Calculated properties

Compound; Symmetry; System; Functional; Remark; Result
NiAs-type BaO; P63/mmc; Cs on Ba's site; the study of a defect in DD-RSH-CAM (with r2SCAN's lattice and size correction); -; "donor ionisation energy EC − ED calculated with DD-RSH-CAM 3.70 eV; DD-RSH-CAM acceptor transition level of the defect relative to the valence band maximum 1.25 eV; deepest defect level from the nearest band edge (DD-RSH-CAM) 1.25 eV"
yttrium cyanamide; C2/m, No. 12; interstitial hydrogen (H(i)); the study of a defect in DD-RSH-CAM (with r2SCAN's lattice and size correction); -; "donor ionisation energy EC − ED calculated with DD-RSH-CAM 1.38 eV; DD-RSH-CAM acceptor transition level of the defect relative to the valence band maximum 3.15 eV; deepest defect level from the nearest band edge (DD-RSH-CAM) 1.38 eV; formation energy of interstitial H⁺ with the Fermi level at the valence band maximum (DD-RSH-CAM, H2 gas reference) -1.50 eV"
ordered inverse spinel magnesium gallium oxide; P4122, No. 91; nitrogen-on-oxygen substitution (N(O)); the study of a defect in DD-RSH-CAM (with r2SCAN's lattice and size correction); -; "donor ionisation energy EC − ED calculated with DD-RSH-CAM 3.86 eV; DD-RSH-CAM acceptor transition level of the defect relative to the valence band maximum 3.80 eV; deepest defect level from the nearest band edge (DD-RSH-CAM) 2.59 eV"
F12 Hg1 Li2 Sn2; R-3, No. 148; magnesium-on-lithium substitution (Mg(Li)); the study of a defect in DD-RSH-CAM (in r2SCAN+rVV10's lattice); -; "donor ionisation energy EC − ED calculated with DD-RSH-CAM 0.29 eV; deepest defect level from the nearest band edge (DD-RSH-CAM) 0.29 eV"
Cu1 Ga8 Li7 Te16; P-4, No. 81; interstitial hydrogen (H(i)); the study of a defect in DD-RSH-CAM (with r2SCAN's lattice and size correction); -; "donor ionisation energy EC − ED calculated with DD-RSH-CAM 1.26 eV; DD-RSH-CAM acceptor transition level of the defect relative to the valence band maximum 1.38 eV; deepest defect level from the nearest band edge (DD-RSH-CAM) 1.26 eV; formation energy of interstitial H⁺ with the Fermi level at the valence band maximum (DD-RSH-CAM, H2 gas reference) 0.63 eV"
orpiment (As2S3); P21/c; P on S's site; the study of a defect in DD-RSH-CAM (with r2SCAN+rVV10's lattice and size correction); -; "donor ionisation energy EC − ED calculated with DD-RSH-CAM 1.75 eV; DD-RSH-CAM acceptor transition level of the defect relative to the valence band maximum 1.81 eV; deepest defect level from the nearest band edge (DD-RSH-CAM) 1.38 eV"
Cd1 F1 In3 O5; I212121, No. 24; fluorine vacancy (V(F)); the study of a defect in DD-RSH-CAM (with r2SCAN+rVV10's lattice and size correction); -; "donor ionisation energy EC − ED calculated with DD-RSH-CAM 0.09 eV; depth of the deepest F vacancy level from the nearest band edge (DD-RSH-CAM) 0.09 eV"
hafnium oxysulfide; P4/nmm, No. 129; interstitial hydrogen (H(i)); the study of a defect in DD-RSH-CAM (with r2SCAN+rVV10's lattice and size correction); -; "donor ionisation energy EC − ED calculated with DD-RSH-CAM 0.13 eV; DD-RSH-CAM acceptor transition level of the defect relative to the valence band maximum 1.85 eV; deepest defect level from the nearest band edge (DD-RSH-CAM) 0.13 eV; formation energy of interstitial H⁺ with the Fermi level at the valence band maximum (DD-RSH-CAM, H2 gas reference) 1.03 eV"
Mg3As2; I-42d; As vacancy; a hydrogen-like model (on r2SCAN+rVV10's band mass); a hydrogen-like estimate; donor ionisation energy EC − ED calculated with DD-RSH-CAM 0.04 eV
Ga2 N4 Sn1 Zn1; Pmn21, No. 31; nitrogen vacancy (V(N)); a hydrogen-like model (on r2SCAN's band mass); a hydrogen-like estimate; donor ionisation energy EC − ED calculated with DD-RSH-CAM 0.02 eV
CuInAsO3I; P-1; N on O's site; the study of a defect in DD-RSH-CAM (on r2SCAN+rVV10's structures); -; "donor ionisation energy EC − ED calculated with DD-RSH-CAM 3.21 eV; DD-RSH-CAM acceptor transition level of the defect relative to the valence band maximum 1.19 eV; deepest defect level from the nearest band edge (DD-RSH-CAM) 1.19 eV"
antifluorite dipotassium selenide; -; arsenic-on-selenium substitution (As(Se)); the study of a defect in DD-RSH-CAM (with r2SCAN's lattice and size correction); -; "donor ionisation energy EC − ED calculated with DD-RSH-CAM 2.75 eV; DD-RSH-CAM acceptor transition level of the defect relative to the valence band maximum 3.24 eV; deepest defect level from the nearest band edge (DD-RSH-CAM) 1.68 eV"